First-principles data

With HSE06, we obtain for a ZrSrN2(10-14) slab [R-3m] (top layer N, then SrZr, from the bulk band edges) an electron affinity (EA) of 2.14 eV. Calculations on a FeAg3F8(010) slab [P1] (top layer 2 F, then 2 Ag, from the bulk band edges) with HSE06 yield an electron affinity (EA) of 6.38 eV. With r2SCAN, we obtain for the (101) surface of RuSi4P4 [P1] (ending in half a plane of P over Si, from the bulk band edges) an electron affinity (EA) of 3.45 eV. With HSE06, we obtain for the (110) surface of enargite (Cu3AsS4) (top layer CuS, then CuS and CuS, from the bulk band edges) an electron affinity (EA) of 4.46 eV. Calculations on a Ba2Nb6O21Te2(001) slab [C2/m] (top layer half a layer of O, then Ba, from the bulk band edges) with HSE06 yield an electron affinity (EA) of 2.94 eV. Calculations on a Ca5As4P4(110) slab [C2/m] (top layer half a layer of Ca, then As, from the bulk band edges) with r2SCAN yield an electron affinity (EA) of 2.27 eV. Calculations on an ordered Ba1.5Ca0.5Si(010) slab [Ibam] (top layer Ba, then Si, from the bulk band edges) with r2SCAN yield an electron affinity (EA) of 1.67 eV. Calculations on a BiNdBa2O6(100) slab [C2/m] (top layer O, then 2 Ba, from the bulk band edges) with HSE06 (remark: 4f levels left out) yield an electron affinity (EA) of 1.66 eV. With HSE06, we obtain for a BiSrSe2F(001) slab [P4/nmm] (top layer Se, then Bi, from the bulk band edges) an electron affinity (EA) of 4.72 eV. With r2SCAN+rVV10, we obtain for a Sn2CdBeAs4(110) slab [I-42m] (top layer half a layer of As, then BeCdAs2, from the bulk band edges) an electron affinity (EA) of 4.72 eV. With HSE06, we obtain for a Zn2K2Si8O19(20-1) slab [C2] (top layer O, then Zn and O, from the bulk band edges) an electron affinity (EA) of 2.61 eV. Calculations on an In4Ba3O9(01-12) slab [R32] (top layer O, then Ba, from the bulk band edges) with HSE06 yield an electron affinity (EA) of 2.09 eV. Calculations on a cotunnite-type BaBrCl(101) slab (top layer Br, then Ba, from the bulk band edges) with HSE06 yield an electron affinity (EA) of 1.73 eV. Calculations on a SnB4S7(100) slab [Pmn21] (top layer BS2, then S, from the bulk band edges) with HSE06 yield an electron affinity (EA) of 3.18 eV. Calculations on the (0001) surface of WSeS [P-3m1] (ending in S over W, S and Se, from the bulk band edges) with r2SCAN+rVV10 yield an electron affinity (EA) of 4.36 eV. Calculations on a MgB2O4(100) slab [C2/c] (top layer B, then 2 O, from the bulk band edges) with HSE06 yield an electron affinity (EA) of -0.83 eV.